formula & space group & case & theory & remark & result \\
\hline
hexagonal Ca3Pt2In3(10-10) surface & P-62m, #189 & 12.7 Å film & r²SCAN & doubtful & electronic DOS in a window of about ±0.2 eV centered on the Fermi energy 0.508 states/eV per atom \\
tetragonal Ba4BiSe2 & I41/amd, #141 & V_{Bi}^0 center, 28-atom cell, from the pure elements & PET-MAD-S 1.6 (machine-learned potential) & - & defect formation enthalpy ΔHf 3.25 eV \\
cubic PdTe2 & Pa-3, #205 & Bi_{Te} center, 1 in 16 & r²SCAN & - & lattice constant a 6.665 Å; average bond length at the dopant site (4 nearest neighbors) 2.857 Å; volume change per atom 0.538 % \\
ordered GaSe0.5S0.5 & - & Bi_{Se} center in a sheet, 1 in 8 & HSE06 & - & lattice constant a 3.663 Å; lattice constant b 6.452 Å; vertical distance between the top and bottom atoms 5.455 Å; average bond length at the dopant site (3 nearest neighbors) 2.774 Å; per-atom area change ΔA/A0 0.488 % \\
CaCo2SiP & I4mm & - & LDA & doubtful: it includes the strain energy of another functional's geometry & formation enthalpy -0.91 eV/atom \\
inverse perovskite Rb3AuO & - & Zn_{Au} center, 1 in 7 & PET-OMat-S (machine-learned potential) & - & substitutional energy 1.50 eV \\
ScAuGa & P-6m2 & Cd substituting for Ga, 1 in 12 & HSE06 & doubtful & substitutional energy 1.08 eV \\
TiIrAl5 & P4/mmm & neutral Al vacancy (12-fold site), 28-atom cell & LDA & - & electronic DOS in a window of about ±0.4 eV centered on the Fermi energy 0.423 states/eV per atom \\
tetragonal Zr2Ir(101) surface & I4/mcm, #140 & 10.6 Å film & PET-OMat-S (machine-learned potential) & - & surface energy 1.71 J/m^2 \\
monoclinic Mg2CdSe3 & Cc, #9 & P_{Se} center (site 2 of 3), 1 in 18 & r²SCAN & - & lattice constant a 7.319 Å; lattice constant b 12.82 Å; lattice constant c 7.284 Å; average bond length at the dopant site (4 nearest neighbors) 2.557 Å; volume change per atom -0.269 % \\
WIrO4 & Cmmm & (010) surface, 10.0 Å film & LDA & - & surface energy 1.47 J/m^2 \\
VRu4Ge3 & I4/mmm & (100) surface, 10.6 Å film & r2SCAN+D3(BJ)-ATM & - & vacuum work function 4.71 eV \\
tetragonal Ru2FeAl & P4/mmm, #123 & V_{Fe}^0 center, 32-atom cell & r²SCAN & - & average outward displacement of the defect's nearest neighbors -0.004 Å; maximum host-atom displacement 0.044 Å \\
V7W2Mo2 & C2/m & - & PET-OMAD-S (machine-learned potential) & - & compression modulus 205 GPa \\
hexagonal Ti4NiGaN2(11-20) surface & P-6m2, #187 & 4.4 Å film & PBEsol & - & electronic DOS in a window of about ±0.2 eV centered on the Fermi energy 0.612 states/eV per atom \\
tetragonal Fe3Co & P4/nmm, #129 & - & PBEsol & - & calculated Eg 0.00 eV \\
rhombohedral LaFBrI & R3m, #160 & - & PBE0 & - & calculated largest energy gap near the Fermi level 4.802 eV; calculated energy gap between occupied and unoccupied states 4.802 eV \\
tetragonal Ga2AsBi(110) surface & I-42d, #122 & 19.1 Å film & SevenNet-l3i5 (machine-learned potential) & - & surface energy 0.39 J/m^2 \\
monoclinic Ti4PbSiN2 & P2/m, #10 & - & HISS & - & calculated Eg 0.00 eV \\
tetragonal Fe2MnGeN & I4/mcm, #140 & - & MACE-MPA-0 (machine-learned potential) & not the ground state; without LO-TO splitting & top zone-centre optical mode 408 cm⁻¹ \\
orthorhombic HfTi2SiO8(010) surface & Imm2, #44 & 9.7 Å film & r²SCAN & - & calculated smallest direct gap 1.516 eV \\
cubic Zr6RhSn & Pm-3, #200 & Cu_{Rh} center, 1 in 4 & r2SCAN+SOC & - & substitutional energy 1.23 eV \\
monoclinic Bi3AsSe3 & P21/m, #11 & - & PBEsol & - & compression modulus 38 GPa \\
rhombohedral Cr3N2(0001) surface & R-3c, #167 & 4.7 Å film & vdW-DF-C09 & - & calculated Eg 0.00 eV \\
monoclinic Sr5Si4 & C2/m, #12 & - & r2SCAN+D3(BJ)-ATM & - & formation enthalpy -0.51 eV/atom \\
orthorhombic Ga5P2AsSb2 & Imm2, #44 & - & PBEsol & - & calculated smallest direct gap 0.181 eV \\
Ba5Sb3 & P63/mcm & neutral Sb vacancy, 32-atom cell & r²SCAN & - & average outward displacement of the defect's nearest neighbors 0.045 Å; maximum host-atom displacement 0.221 Å \\
monoclinic Ga2Al2PSb3(010) surface & Cm, #8 & 10.5 Å film & HSE06 & - & VBM depth below vacuum 5.21 eV \\
weberite Na2NiFeF7 & - & Kr_{i}^0 center, 44-atom cell & PBEsol & not the ground state & maximum host-atom displacement 2.316 Å \\
rhombohedral Hf2CSb & R-3m, #166 & - & BEEF-vdW & - & electronic DOS in a window of about ±0.4 eV centered on the Fermi energy 0.548 states/eV per atom \\
cubic Zr3Zn2O & P4132, #213 & - & PBEsol & - & electronic DOS in a window of about ±0.4 eV centered on the Fermi energy 0.731 states/eV per atom; GH 75.68 GPa; Young's modulus (Voigt–Reuss–Hill average) 192.6 GPa; C11 242.4 GPa; C12 90.36 GPa; C44 75.44 GPa \\
tetragonal Cs2InF5 & P4/mmm, #123 & Rb_{Cs} center, 1 in 8 & TM & doubtful: it includes the strain energy of another functional's geometry & substitutional energy 0.20 eV \\